α-Al2O3 (R-3c), Si on Al's site, charge +1, C3 symmetry; r2SCAN; interatomic distance d_Si–O from the defect Si, averaged over 3 adjacent O atoms: 1.767 Å; net μ$_{spin}$: 0 μ_B
disordered RuO$_{2}$/Ru(0001) with 3.8 OH nm⁻², a stand-in for ruthenium's native oxide, reaction O-H* + SiMe3(NMe2) → O-SiMe3* + HNMe2 (SiMe3(NMe2) = (dimethylamino)trimethylsilane), 10 Pa gas pressure, 1.57 nm² cell; transition-state theory on optB88-vdW//r2SCAN+rVV10 (remark: r2SCAN+rVV10 missed its lab check on sticking probabilities; a structure isn't fully relaxed; includes a change of the surface's moments; includes a rearrangement of the surface; its electronic state is in doubt; one patch of a glass that a learned potential made; other bonds change too; with estimated vibrations); Arrhenius activation energy of the surface reaction starting from the adsorbed state at 250 °C: 0.91 eV; common logarithm of the forward reaction rate coefficient (per second, from the adsorbed state) at 250 °C: 6.2
rutile TiO2 with 1 Nd for Ti and 1 Ta for Ti in 8 formula units, lowest arrangement found, stress-free, space group P1, the ideal rutile cell's axes a ≤ b; LDA (remark: not checked against measurements; functionals give different forms of the rutile cell; the cell is polar, so this may be a frozen ferroelectric's response; undoped rutile TiO2 comes out much too soft; includes local shifts around the defects); P$_{ionic}$ from formal oxidation states: 11.9 μC/cm²
gaseous TeO2(OH)2⁺, doublet, cation of: dihydroxodioxotellurium; ωB97X-D3(BJ); net atomic charge of tellurium in the Hirshfeld scheme: 1.10 e; least positive Hirshfeld partial charge on a single terminal oxygen at the tellurium center: -0.25 e; highest Hirshfeld charge on a terminal O atom bonded to the central Te: -0.01 e; Hirshfeld q(OH) per ligand: 0.08 e; Hirshfeld N$_{α}$ − N$_{β}$ for the Te atom: 0.04; lowest net Hirshfeld spin on a single-atom oxygen ligand of the tellurium center: 0.03
β-gallium sesquioxide (C2/m, No. 12), Ga-site vacancy, charge +2, spin 3/2, on the Ga site with 4 O at a mean 1.84 Å, about C1 symmetry, nucleus: Ga with 6 O at 1.92 to 2.09 Å, 2.0 Å from the atom with the most spin; PBEsol on HSE06 geometries (remark: a lower, rearranged state exists; the state is in doubt; the ground state is unsure); C$_{Q}$(⁶⁹Ga): 10.7 MHz; atomic spin population (Voronoi partitioning): -0.007 electrons
rutile TiO2 with 2 Al for Ti and 1 O vacancy in 16 formula units, lowest arrangement found, (101) film clamped to the lattice of RuO2, space group P1, the ideal rutile cell's axes, single domain at 0 K and fixed strain; PBEsol (remark: the same calculation in r2SCAN+rVV10 missed its lab check; the rutile cell can't hold a distortion that may lower it; a very soft mode makes the permittivity uncertain normal to the film; functionals disagree over twofold along one direction; for one orientation of the dopants; the cell is polar, so this may be a frozen ferroelectric's response; undoped rutile TiO2 comes out much too soft); lowest principal value of the static dielectric constant κ: 66.6; second-largest eigenvalue of the total (electronic + ionic) dielectric tensor: 122; maximum static dielectric eigenvalue ε$_{max}$: 780
amorphous InGaZnO4, O atom (neighbours Zn at 1.94 Å (which has 5 O), Ga at 2.00 Å (5 O), Zn at 2.05 Å (4 O), In at 2.11 Å (6 O); 2.43 Å from the defect) at interstitial H (charge -1; as H on metal; nearest metals Zn at 1.7 Å, Ga at 1.9 Å, In at 3.0 Å, In at 3.3 Å and Zn at 3.4 Å); r2SCAN ΔSCF (remark: not checked against measurements; a learned potential made the glass; usually not the lowest form at this charge; without the cell's charged background, about 0.2 eV higher per unit of positive charge); O 1s chemical shift in binding energy, referenced to the average of all O sites in the defect-free film: -0.52 eV
surface reaction HBr* + O* → OH* + Br* on the Si-terminated Mo$_{3}$Si(110) surface; harmonic transition-state theory on optB88-vdW//rev-vdW-DF2 (remark: the same calculation in rev-vdW-DF2 missed its lab check on barriers; no saddle was found on the path); log10(k$_{rev}$/s⁻¹) at 300 °C, per site at unit coverages: 4.6
electron-impact dissociative attachment of PCl$_{2}$ gas forming PCl and Cl⁻; ωB97M-V//ωB97X-D3(BJ) (remark: not checked against measurements); thermochemical threshold at 0 K: -0.19 eV
Ag + Pb system (two neutral atoms in free space), lowest potential curve found, separated-atom asymptote set to zero; scalar-relativistic CCSD(T) (remark: not checked against measurements; lacks spin-orbit coupling, which matters here); two-body interaction energy at 1.2 Å separation: 141.1 eV; two-body interaction energy at 1.3 Å separation: 91.41 eV; two-body interaction energy at 1.4 Å separation: 58.83 eV; two-body interaction energy at 1.5 Å separation: 37.74 eV; two-body interaction energy at 1.6 Å separation: 24.05 eV; two-body interaction energy at 1.8 Å separation: 9.008 eV
the gas-phase reaction RuO4 + Si(OH)(CH3)(OSiH3)2 → RuO3(OSi(CH3)(OSiH3)2)(OH), second reactant: a molecular model of a silanol beside a methyl; surface modeled: a low-k organosilicate; PBE0-D3(BJ)//ωB97X-D3(BJ) (remark: not checked against measurements); Δ‡H at 298 K (singlet PES, referenced to separated reactants): 108.9 kJ mol⁻¹
hcp Mg (P63/mmc); r2SCAN (remark: not checked against measurements); ρ₀λ product along a (constant mean free path approximation): 10.9 ×10⁻¹⁶ Ω m²; (ρ₀λ)_c, constant mean free path: 9.75 ×10⁻¹⁶ Ω m²; directionally averaged resistivity–mean free path product, constant-λ approximation: 10.5 ×10⁻¹⁶ Ω m²